| Crystal | Symmetry | Theory | Remark | Result |
|---|---|---|---|---|
| ordered HgTe0.75S0.25 | P-4m2 | r2SCAN+rVV10 | with most of the surface rearranged | elongation ratio of the Wulff shape 1.15; degree of flatness of the equilibrium particle shape 1; percentage area of the main crystallographic form in the equilibrium habit 56 %; weighted surface energy of the Wulff shape 0.22 J m-2; formation energy of a 5-nanometer particle -0.093 eV per atom |
| arsenopyrite-type RuSbTe | P21/c | r2SCAN+rVV10 | - | elongation ratio of the Wulff shape 1.03; degree of flatness of the equilibrium particle shape 1.08; percentage area of the main crystallographic form in the equilibrium habit 24 %; weighted surface energy of the Wulff shape 1.30 J m-2; formation energy of a 5-nanometer particle -0.142 eV per atom; sphericity Ψ of the equilibrium particle shape 0.93 |
| Sr3Nb2O7 | I4/mmm | r2SCAN meta-GGA | - | elongation ratio of the Wulff shape 1; degree of flatness of the equilibrium particle shape 1.15; percentage area of the main crystallographic form in the equilibrium habit 29 %; weighted surface energy of the Wulff shape 1.05 J m-2; formation energy of a 5-nanometer particle -2.951 eV per atom; sphericity Ψ of the equilibrium particle shape 0.92 |
| Zr2N | P42/mnm | r2SCAN meta-GGA | - | elongation ratio of the Wulff shape 1.05; degree of flatness of the equilibrium particle shape 1; percentage area of the main crystallographic form in the equilibrium habit 42.5 %; weighted surface energy of the Wulff shape 2.07 J m-2; formation energy of a 5-nanometer particle -1.118 eV per atom; sphericity Ψ of the equilibrium particle shape 0.95 |
| Rb3In2Bi3 | Cmcm | r2SCAN+rVV10 | - | elongation ratio of the Wulff shape 1.32; degree of flatness of the equilibrium particle shape 1.719; percentage area of the main crystallographic form in the equilibrium habit 41 %; weighted surface energy of the Wulff shape 0.30 J m-2; formation energy of a 5-nanometer particle -0.329 eV per atom; sphericity Ψ of the equilibrium particle shape 0.86 |
| CaNb3O6 | Immm | r2SCAN meta-GGA | - | elongation ratio of the Wulff shape 1.57; degree of flatness of the equilibrium particle shape 1.416; percentage area of the main crystallographic form in the equilibrium habit 71 %; weighted surface energy of the Wulff shape 0.86 J m-2; formation energy of a 5-nanometer particle -2.786 eV per atom; sphericity Ψ of the equilibrium particle shape 0.82 |
| CaMgGeO4 | Pnma | r2SCAN meta-GGA | - | elongation ratio of the Wulff shape 1.03; degree of flatness of the equilibrium particle shape 1.25; percentage area of the main crystallographic form in the equilibrium habit 36 %; weighted surface energy of the Wulff shape 1.18 J m-2; formation energy of a 5-nanometer particle -2.562 eV per atom; sphericity Ψ of the equilibrium particle shape 0.92 |
| SrAu2O4 | I41/a | r2SCAN+U | - | elongation ratio of the Wulff shape 1.38; degree of flatness of the equilibrium particle shape 1; weighted surface energy of the Wulff shape 1.43 J m-2; formation energy of a 5-nanometer particle -1.161 eV per atom |
| Er4P3I | P63/mmc | r2SCAN meta-GGA | - | elongation ratio of the Wulff shape 1; degree of flatness of the equilibrium particle shape 3.13; percentage area of the main crystallographic form in the equilibrium habit 59 %; weighted surface energy of the Wulff shape 0.62 J m-2; formation energy of a 5-nanometer particle -1.517 eV per atom; sphericity Ψ of the equilibrium particle shape 0.75 |
| Sc2InTe | P63/mmc | r2SCAN+rVV10 | with most of the surface rearranged | elongation ratio of the Wulff shape 1.47; degree of flatness of the equilibrium particle shape 1; weighted surface energy of the Wulff shape 0.825 J m-2; formation energy of a 5-nanometer particle -0.647 eV per atom; sphericity Ψ of the equilibrium particle shape 0.93 |
| ScCoAl | Amm2 | r2SCAN meta-GGA | - | elongation ratio of the Wulff shape 1.07; degree of flatness of the equilibrium particle shape 1; weighted surface energy of the Wulff shape 1.724 J m-2; formation energy of a 5-nanometer particle -0.232 eV per atom; sphericity Ψ of the equilibrium particle shape 0.96 |
| Ga2Ti5N3 | R-3m | r2SCAN meta-GGA | - | elongation ratio of the Wulff shape 1.43; degree of flatness of the equilibrium particle shape 1; percentage area of the main crystallographic form in the equilibrium habit 45 %; weighted surface energy of the Wulff shape 1.924 J m-2; formation energy of a 5-nanometer particle -1.251 eV per atom; sphericity Ψ of the equilibrium particle shape 0.91 |
| LaAu | Cmcm | r2SCAN+rVV10 | - | elongation ratio of the Wulff shape 1.08; degree of flatness of the equilibrium particle shape 1.024; percentage area of the main crystallographic form in the equilibrium habit 39 %; weighted surface energy of the Wulff shape 1.05 J m-2; formation energy of a 5-nanometer particle -0.638 eV per atom; sphericity Ψ of the equilibrium particle shape 0.92 |
| Sn3SbTe2 | Pnma | r2SCAN+rVV10 | - | elongation ratio of the Wulff shape 1.02; degree of flatness of the equilibrium particle shape 1.11; percentage area of the main crystallographic form in the equilibrium habit 26 %; weighted surface energy of the Wulff shape 0.42 J m-2; formation energy of a 5-nanometer particle -0.072 eV per atom; sphericity Ψ of the equilibrium particle shape 0.95 |
| Ca3Ru2O7 | Cmc21 | r2SCAN meta-GGA | - | elongation ratio of the Wulff shape 1.01; degree of flatness of the equilibrium particle shape 1.31; percentage area of the main crystallographic form in the equilibrium habit 40 %; weighted surface energy of the Wulff shape 1.155 J m-2; formation energy of a 5-nanometer particle -2.140 eV per atom; sphericity Ψ of the equilibrium particle shape 0.88 |
| BaNi5Ge3 | Cmcm | r2SCAN meta-GGA | - | elongation ratio of the Wulff shape 1.05; degree of flatness of the equilibrium particle shape 1.08; percentage area of the main crystallographic form in the equilibrium habit 20 %; weighted surface energy of the Wulff shape 1.289 J m-2; formation energy of a 5-nanometer particle -0.239 eV per atom; sphericity Ψ of the equilibrium particle shape 0.95 |
| NiGa5 | I4/mcm | r2SCAN meta-GGA | - | elongation ratio of the Wulff shape 1.1; degree of flatness of the equilibrium particle shape 1; weighted surface energy of the Wulff shape 0.83 J m-2; formation energy of a 5-nanometer particle -0.051 eV per atom; sphericity Ψ of the equilibrium particle shape 0.96 |
| Ba2Nb5O9 | P4/mmm | r2SCAN meta-GGA | - | elongation ratio of the Wulff shape 1; degree of flatness of the equilibrium particle shape 1.19; percentage area of the main crystallographic form in the equilibrium habit 40 %; weighted surface energy of the Wulff shape 1.35 J m-2; formation energy of a 5-nanometer particle -2.665 eV per atom; sphericity Ψ of the equilibrium particle shape 0.88 |
| Ti3P-type Ta3Ge | - | r2SCAN meta-GGA | - | elongation ratio of the Wulff shape 1.13; degree of flatness of the equilibrium particle shape 1; percentage area of the main crystallographic form in the equilibrium habit 41.2 %; weighted surface energy of the Wulff shape 2.38 J m-2; formation energy of a 5-nanometer particle -0.003 eV per atom; sphericity Ψ of the equilibrium particle shape 0.94 |
| Ba2CdTe3 | Pnma | r2SCAN+rVV10 | - | elongation ratio of the Wulff shape 1.06; degree of flatness of the equilibrium particle shape 1.09; percentage area of the main crystallographic form in the equilibrium habit 30 %; weighted surface energy of the Wulff shape 0.47 J m-2; formation energy of a 5-nanometer particle -1.445 eV per atom; sphericity Ψ of the equilibrium particle shape 0.92 |
| Ca2Al3Ge | R-3m | r2SCAN meta-GGA | - | elongation ratio of the Wulff shape 1; degree of flatness of the equilibrium particle shape 1.11; percentage area of the main crystallographic form in the equilibrium habit 21 %; weighted surface energy of the Wulff shape 0.907 J m-2; formation energy of a 5-nanometer particle -0.266 eV per atom; sphericity Ψ of the equilibrium particle shape 0.97 |
| KBaAsO4 | Pnma | r2SCAN meta-GGA | - | elongation ratio of the Wulff shape 1.032; degree of flatness of the equilibrium particle shape 1.2; percentage area of the main crystallographic form in the equilibrium habit 33 %; weighted surface energy of the Wulff shape 0.55 J m-2; formation energy of a 5-nanometer particle -2.225 eV per atom; sphericity Ψ of the equilibrium particle shape 0.94 |
| GdPd3 | Pm-3m | r2SCAN meta-GGA | - | elongation ratio of the Wulff shape 1; degree of flatness of the equilibrium particle shape 1; percentage area of the main crystallographic form in the equilibrium habit 41.1 %; weighted surface energy of the Wulff shape 1.55 J m-2; formation energy of a 5-nanometer particle -0.642 eV per atom; sphericity Ψ of the equilibrium particle shape 0.97 |
| ScZr6N8 | Fm-3m | r2SCAN meta-GGA | - | elongation ratio of the Wulff shape 1; degree of flatness of the equilibrium particle shape 1; weighted surface energy of the Wulff shape 1.488 J m-2; formation energy of a 5-nanometer particle -1.728 eV per atom |
| Gd2Ru3Al | P63/mmc | r2SCAN meta-GGA | - | elongation ratio of the Wulff shape 1; degree of flatness of the equilibrium particle shape 1.07; percentage area of the main crystallographic form in the equilibrium habit 23 %; weighted surface energy of the Wulff shape 1.72 J m-2; formation energy of a 5-nanometer particle -0.194 eV per atom; sphericity Ψ of the equilibrium particle shape 0.98 |
| AgNpO4 | P21/c | r2SCAN meta-GGA | - | elongation ratio of the Wulff shape 1.03; degree of flatness of the equilibrium particle shape 1.29; percentage area of the main crystallographic form in the equilibrium habit 40 %; weighted surface energy of the Wulff shape 0.486 J m-2; formation energy of a 5-nanometer particle -1.952 eV per atom; sphericity Ψ of the equilibrium particle shape 0.90 |
| Y2TiN3 | P-3m1 | r2SCAN meta-GGA | - | elongation ratio of the Wulff shape 1.01; degree of flatness of the equilibrium particle shape 1; percentage area of the main crystallographic form in the equilibrium habit 100 %; weighted surface energy of the Wulff shape 1.05 J m-2; formation energy of a 5-nanometer particle -1.711 eV per atom; sphericity Ψ of the equilibrium particle shape 0.81 |
| LiSb2Te4 | R-3m | r2SCAN+D4 | - | elongation ratio of the Wulff shape 1; degree of flatness of the equilibrium particle shape 2.21; percentage area of the main crystallographic form in the equilibrium habit 48 %; weighted surface energy of the Wulff shape 0.24 J m-2; formation energy of a 5-nanometer particle -0.248 eV per atom; sphericity Ψ of the equilibrium particle shape 0.82 |
| Sr3NdMn2O8 | Amm2 | r2SCAN meta-GGA | - | elongation ratio of the Wulff shape 1.02; degree of flatness of the equilibrium particle shape 1.201; percentage area of the main crystallographic form in the equilibrium habit 36 %; weighted surface energy of the Wulff shape 1.04 J m-2; formation energy of a 5-nanometer particle -2.786 eV per atom; sphericity Ψ of the equilibrium particle shape 0.86 |
| Na3Mg2In3 | P-62m | r2SCAN+rVV10 | - | elongation ratio of the Wulff shape 1; degree of flatness of the equilibrium particle shape 1.227; percentage area of the main crystallographic form in the equilibrium habit 47 %; weighted surface energy of the Wulff shape 0.54 J m-2; formation energy of a 5-nanometer particle -0.037 eV per atom; sphericity Ψ of the equilibrium particle shape 0.95 |
| La3Si4 | Immm | r2SCAN meta-GGA | - | elongation ratio of the Wulff shape 1.26; degree of flatness of the equilibrium particle shape 1.1; percentage area of the main crystallographic form in the equilibrium habit 48 %; weighted surface energy of the Wulff shape 0.82 J m-2; formation energy of a 5-nanometer particle -0.618 eV per atom; sphericity Ψ of the equilibrium particle shape 0.90 |
| Sc6AsS3 | P21/m | r2SCAN meta-GGA | - | elongation ratio of the Wulff shape 1; degree of flatness of the equilibrium particle shape 1.01; percentage area of the main crystallographic form in the equilibrium habit 20 %; weighted surface energy of the Wulff shape 1.011 J m-2; formation energy of a 5-nanometer particle -1.408 eV per atom; sphericity Ψ of the equilibrium particle shape 0.92 |